Simulation summary

SiO2(101) in the α-cristobalite phase functionalized with Si-H groups at 4.9 nm⁻², reaction Si-H* + Ru(PhEt)(Et-chd) → Si-Ru(PhEt)(Et-chd·H)* (Ru(PhEt)(Et-chd) = (1-ethyl-1,4-cyclohexadiene)(ethylbenzene)ruthenium), 1.63 nm² surface unit cell by r²SCAN+rVV10 (remark: this method missed its lab check on barriers; a lower path may exist) -> activation barrier from the adsorbed state 1.58 eV, apparent barrier (transition state vs. separated reactants) 0.95 eV